[r²SCAN+D3(BJ)] ordered BiSbSTe0.5Se1.5 (space group Cm) (remark: doubtful: the gap is so narrow that the bands may be inverted): CBM effective mass = 0.44 m₀